Computed values

| compound | symmetry | system | theory | remark | theoretical band gap [eV] | observed |
|---|---|---|---|---|---|---|
| cubic Co4SnSi7 (cobalt tin silicide) | P-43m | - | DFT (PBEsol) | - | 0.00 | - |
| Cs2CaSe2 | Ibam | - | LMBJ | - | 3.96 | - |
| HgGaBr4 | P-1 | on the lattice of HgGaCl4 | RS-DDH | - | 3.74 | - |
| tetragonal YBiO2I2 | P4mm | +3% (001) biaxial strain, out-of-plane dimension fixed | DD-PBE0 | - | 2.69 | - |
| Sb2CrO2Se3 | I4/mmm | - | BEEF-vdW | - | 0.00 | - |
| hexagonal RbAgS (rubidium silver sulfide) | P6_3/mmc | - | evGW@r2SCAN | - | 1.42 | - |
| γ-CuI | F-43m | at 0.5 GPa | GW (G₀W₀@PBE) | - | 2.18 | CuI (F-43m) at ambient pressure: band gap 3.0 eV (approximate) |
| monoclinic Cu2HgGeSe3Te | Cm | - | HISS | doubtful | 0.92 | - |
| Ti2Cu2InGa | P-6m2 | - | DFT (PBEsol) | - | 0.00 | - |
| tetragonal Mg2CuInS4 (magnesium copper indium sulfide) | I-42m | - | DD-r2SCANH | - | 2.86 | - |
| tetragonal Ti2WRh3 intermetallic | P4/mmm | - | HSEsol | - | 0.00 | - |
| monoclinic InAl3Sb4 (indium aluminum antimonide) | Cm | - | HISS | - | 1.79 | - |
| tetragonal RbKHgSe (rubidium potassium mercury selenide) | I-4m2 | - | DD-RSH-CAM | - | 2.96 | - |
| cubic HfIr7 intermetallic | Fm-3m | - | r2SCAN+SOC | - | 0.00 | - |
| orthorhombic HfSiGe2O8 | Cmmm | - | mBJ | - | 4.17 | - |
| monoclinic Ba4AsI5 | C2/m | in the Pb4AsI5 lattice | DFT (PBEsol) | - | 0.94 | - |